Computed values

[r2SCAN] trigonal LiGdCu2Sb2 (P-3m1): energy of formation = -0.62 eV per atom